Simulation summary

We ran PBEsol (partly with r2SCAN force constants) + T-matrix and Boltzmann transport on a H-on-N substitution (H_N) in wurtzite aluminum nitride (space group P6_3mc) (neutral, off-site H, vacancy–interstitial-like, directionally averaged) (remark: the same calculation in r2SCAN missed its lab check) and found that its lattice thermal conductivity at 300 K (1e17 defects/cm³) is 312 W/(m K), its lattice thermal conductivity at 300 K (1e18 defects/cm³) is 304 W/(m K), its lattice thermal conductivity at 300 K (1e19 defects/cm³) is 253 W/(m K), its lattice thermal conductivity at 300 K (1e20 defects/cm³) is 126 W/(m K) and its lattice thermal conductivity at 300 K (1e21 defects/cm³) is 39.7 W/(m K).
We ran HSE06 (partly with r2SCAN force constants) + T-matrix and Boltzmann transport on V on Si's site in 3C-SiC (space group F-43m) (charge +1, no free-carrier scattering) (remark: the same calculation in r2SCAN missed its lab check on dopants that give free carriers; the defect's scattering is probably a little low; may not be converged in the phonon mesh; from a small supercell, whose images affect the defect strongly) and found that its lattice thermal conductivity at 300 K (1e17 defects/cm³) is 540 W/(m K), its lattice thermal conductivity at 300 K (1e18 defects/cm³) is 532 W/(m K), its lattice thermal conductivity at 300 K (1e19 defects/cm³) is 474 W/(m K), its lattice thermal conductivity at 300 K (1e20 defects/cm³) is 300 W/(m K) and its lattice thermal conductivity at 300 K (1e21 defects/cm³) is 135 W/(m K).
We ran r2SCAN + T-matrix and Boltzmann transport on a vanadium-on-Mg substitution in magnesium oxide (space group Fm-3m) (neutral charge state, spin moment 3 μB, defect density 1×10²⁰ cm⁻³) (remark: this method missed its lab check; leaves out scattering by the defect's spin or reorientation) and found that its lattice thermal conductivity at 300 K (free paths limited by boundaries to 20 nm) is 18.4 W/(m K), its lattice thermal conductivity at 300 K (free paths limited by boundaries to 100 nm) is 29.7 W/(m K) and its lattice thermal conductivity at 300 K (free paths limited by boundaries to 1000 nm) is 40.1 W/(m K).
When P on Al's site in alpha-Al2O3 (space group R-3c) (charge -2, P relaxed off the site, no free-carrier scattering, 1e20 defects/cm³, averaged over directions) is calculated with PBEsol (partly with r2SCAN force constants) + T-matrix and Boltzmann transport (remark: the same calculation in r2SCAN missed its lab check on dopants that give free carriers; the defect's scattering is probably a little low), the lattice thermal conductivity at 300 K (with only the defect's force-constant change) is 25.7 W/(m K).
We ran r2SCAN + T-matrix and Boltzmann transport on a Cd-on-Ga substitution (Cd_Ga) in hexagonal gallium nitride (q = -1, defect density 1×10²⁰ cm⁻³, without phonon-carrier scattering) (remark: this method missed its lab check on dopants that give free carriers; the defect's scattering is probably a little low) and found that its lattice thermal conductivity at 300 K (perpendicular to c) is 122 W/(m K) and its lattice thermal conductivity at 300 K (along c) is 121 W/(m K).
We ran PBEsol (partly with r2SCAN force constants) + T-matrix and Boltzmann transport on a Ta substitutional (Ta_Si) in diamond cubic silicon (space group Fd-3m) (charge state -1, 2 unpaired electrons, free-carrier scattering neglected, defect concentration 1 × 10²⁰ cm⁻³) (remark: the same calculation in r2SCAN missed its lab check on dopants that give free carriers; leaves out scattering by the defect's spin or reorientation; from a small supercell, whose images affect the defect strongly) and found that its lattice thermal conductivity at 300 K (with only the defect's mass change) is 52.4 W/(m K) and its lattice thermal conductivity at 300 K (with only the defect's force-constant change) is 72.8 W/(m K).
We ran PBEsol (partly with r2SCAN force constants) + T-matrix and Boltzmann transport on a Pt-on-Si substitution (Pt_Si) in β-silicon nitride (space group P6_3/m) (-4 charge state, Pt relaxed off-center, excluding scattering by free carriers, orientationally averaged) (remark: the same calculation in r2SCAN missed its lab check on dopants that give free carriers; the defect's scattering is probably a little low; rough, as it's largely extrapolated to long waves; this method makes the pure crystal's conductivity far too high) and found that its lattice thermal conductivity at 300 K (1e21 defects/cm³) is 11.0 W/(m K).
We ran r2SCAN + T-matrix and Boltzmann transport on a Ta-on-B substitution (Ta_B) in zinc-blende boron phosphide (charge state +2, off-center Ta, free-carrier scattering neglected) (remark: this method missed its lab check on dopants that give free carriers) and found that its lattice thermal conductivity at 300 K (1e17 defects/cm³) is 462 W/(m K), its lattice thermal conductivity at 300 K (1e18 defects/cm³) is 411 W/(m K), its lattice thermal conductivity at 300 K (1e19 defects/cm³) is 270 W/(m K) and its lattice thermal conductivity at 300 K (1e20 defects/cm³) is 97.2 W/(m K).
When a Mg-on-Hf substitution (Mg_Hf) in monoclinic hafnium oxide (space group P2_1/c) (defect charge -2, conc. 1E20 cm-3, w/o free-carrier scattering, directional avg.) is calculated with PBEsol (partly with r2SCAN force constants) + T-matrix and Boltzmann transport (remark: the same calculation in r2SCAN missed its lab check on dopants that give free carriers; the defect's scattering is probably a little low; the host's anharmonic force constants fit less well than usual), the lattice thermal conductivity at 300 K (with only the defect's force-constant change) is 10.1 W/(m K).
When a Na-on-In substitution (Na_In) in bixbyite indium oxide (space group Ia-3) (In position of site symmetry C2, charge state 0) is calculated with PBEsol (partly with r2SCAN force constants) + T-matrix and Boltzmann transport (remark: the same calculation in r2SCAN missed its lab check), the lattice thermal conductivity at 300 K (1e17 defects/cm³) is 12.8 W/(m K), the lattice thermal conductivity at 300 K (1e18 defects/cm³) is 12.8 W/(m K), the lattice thermal conductivity at 300 K (1e19 defects/cm³) is 12.4 W/(m K), the lattice thermal conductivity at 300 K (1e20 defects/cm³) is 10.2 W/(m K) and the lattice thermal conductivity at 300 K (1e21 defects/cm³) is 5.55 W/(m K).
We ran PBEsol (partly with r2SCAN force constants) + T-matrix and Boltzmann transport on a Mg-on-B substitution (Mg_B) in boron nitride (space group F-43m) (charge state -1, free-carrier scattering neglected) (remark: the same calculation in r2SCAN missed its lab check on dopants that give free carriers; the defect's scattering is probably a little low) and found that its lattice thermal conductivity at 300 K (1e17 defects/cm³) is 866 W/(m K), its lattice thermal conductivity at 300 K (1e18 defects/cm³) is 840 W/(m K), its lattice thermal conductivity at 300 K (1e19 defects/cm³) is 702 W/(m K), its lattice thermal conductivity at 300 K (1e20 defects/cm³) is 401 W/(m K) and its lattice thermal conductivity at 300 K (1e21 defects/cm³) is 157 W/(m K).
We ran r2SCAN + T-matrix and Boltzmann transport on Fe on In's site in zinc-blende InP (space group F-43m) (neutral, 5 unpaired electrons, 1e20 defects/cm³) (remark: this method missed its lab check; leaves out scattering by the defect's spin or reorientation) and found that its lattice thermal conductivity at 300 K (free paths limited by boundaries to 20 nm) is 4.00 W/(m K), its lattice thermal conductivity at 300 K (free paths limited by boundaries to 100 nm) is 9.53 W/(m K) and its lattice thermal conductivity at 300 K (free paths limited by boundaries to 1000 nm) is 21.4 W/(m K).
We ran HSE06 (partly with r2SCAN force constants) + T-matrix and Boltzmann transport on a N-on-O substitution (N_O) in wurtzite zinc oxide (space group P6_3mc) (defect charge -1, conc. 1E20 cm-3, w/o free-carrier scattering, directional avg.) (remark: the same calculation in r2SCAN missed its lab check on dopants that give free carriers; the defect's scattering is probably a little low) and found that its lattice thermal conductivity at 300 K (free paths limited by boundaries to 20 nm) is 10.5 W/(m K), its lattice thermal conductivity at 300 K (free paths limited by boundaries to 100 nm) is 21.4 W/(m K) and its lattice thermal conductivity at 300 K (free paths limited by boundaries to 1000 nm) is 37.0 W/(m K).
We ran PBEsol (partly with r2SCAN force constants) + T-matrix and Boltzmann transport on an interstitial Li atom (Li_i) in wurtzite beryllium oxide (space group P6_3mc) (q = +1, defect density 1×10²⁰ cm⁻³, without phonon-carrier scattering) (remark: the same calculation in r2SCAN missed its lab check on dopants that give free carriers; the defect's scattering is probably a little low) and found that its lattice thermal conductivity at 300 K (perpendicular to c) is 254 W/(m K) and its lattice thermal conductivity at 300 K (along c) is 248 W/(m K).
We ran r2SCAN + T-matrix and Boltzmann transport on a La-on-Zn substitution (La_Zn) in indium gallium zinc oxide (space group R3m) (ordered structure, charge state +1, phonon-carrier scattering neglected, defect concentration 1×10²⁰ cm⁻³, directionally averaged) (remark: this method missed its lab check on dopants that give free carriers; the defect's scattering is probably a little low; the real, disordered material conducts heat much less well) and found that its lattice thermal conductivity at 300 K (free paths limited by boundaries to 20 nm) is 4.72 W/(m K), its lattice thermal conductivity at 300 K (free paths limited by boundaries to 100 nm) is 7.06 W/(m K) and its lattice thermal conductivity at 300 K (free paths limited by boundaries to 1000 nm) is 9.94 W/(m K).
We ran r2SCAN + T-matrix and Boltzmann transport on Y on Ge's site in diamond-cubic Ge (space group Fd-3m) (charge +1, Y relaxed off the site, no free-carrier scattering, 1e20 defects/cm³) (remark: this method missed its lab check on dopants that give free carriers; rough, as an atom is too loosely held to be harmonic; sensitive to a small gap between the defect's levels) and found that its lattice thermal conductivity at 300 K (free paths limited by boundaries to 20 nm) is 5.57 W/(m K), its lattice thermal conductivity at 300 K (free paths limited by boundaries to 100 nm) is 9.30 W/(m K) and its lattice thermal conductivity at 300 K (free paths limited by boundaries to 1000 nm) is 13.0 W/(m K).
When a Cu substitutional (Cu_C) in carbon (space group Fd-3m) (charge state -1, 2 unpaired electrons, free-carrier scattering neglected, defect concentration 1 × 10²⁰ cm⁻³) is calculated with HSE06 (partly with r2SCAN force constants) + T-matrix and Boltzmann transport (remark: the same calculation in r2SCAN missed its lab check on dopants that give free carriers; leaves out scattering by the defect's spin or reorientation; rough, as its spin state depends on the k-points), the lattice thermal conductivity at 300 K (free paths limited by boundaries to 20 nm) is 60.7 W/(m K), the lattice thermal conductivity at 300 K (free paths limited by boundaries to 100 nm) is 150 W/(m K) and the lattice thermal conductivity at 300 K (free paths limited by boundaries to 1000 nm) is 255 W/(m K).
When a P-on-As substitution (P_As) in zinc-blende gallium arsenide (charge-neutral) is calculated with HSE06 (partly with r2SCAN force constants) + T-matrix and Boltzmann transport (remark: the same calculation in r2SCAN missed its lab check), the lattice thermal conductivity at 300 K (1e17 defects/cm³) is 46.2 W/(m K), the lattice thermal conductivity at 300 K (1e18 defects/cm³) is 46.1 W/(m K), the lattice thermal conductivity at 300 K (1e19 defects/cm³) is 45.4 W/(m K), the lattice thermal conductivity at 300 K (1e20 defects/cm³) is 40.5 W/(m K) and the lattice thermal conductivity at 300 K (1e21 defects/cm³) is 25.0 W/(m K).
When a C-on-As substitution (C_As) in cubic boron arsenide (space group F-43m) (charge state -1, free-carrier scattering neglected) is calculated with PBEsol (partly with r2SCAN force constants) + T-matrix and Boltzmann transport (remark: the same calculation in r2SCAN missed its lab check on dopants that give free carriers; from a small supercell, whose images affect the defect strongly), the lattice thermal conductivity at 300 K (1e17 defects/cm³) is 1240 W/(m K), the lattice thermal conductivity at 300 K (1e18 defects/cm³) is 1120 W/(m K), the lattice thermal conductivity at 300 K (1e19 defects/cm³) is 634 W/(m K), the lattice thermal conductivity at 300 K (1e20 defects/cm³) is 212 W/(m K) and the lattice thermal conductivity at 300 K (1e21 defects/cm³) is 78.8 W/(m K).